r²SCAN gives orthorhombic CaPbAg4Ge2S8 [P222] an average volume per atom of 22.2 Å3/atom. PBEsol gives orthorhombic Cd3Zn2Se4Te [Imm2] (remark: without LO-TO splitting) a maximum zone-center phonon frequency (no LO-TO splitting) of 215 cm^-1. HSE06 predicts that tetragonal intermetallic VAl2 [I4/mmm] (remark: not the ground state) has an average volume per atom of 14.8 Å3/atom. LDA gives CaGa2Te4 [P-42m] (remark: doubtful) a harmonic mean of the directional hole effective masses of 0.896 m_e.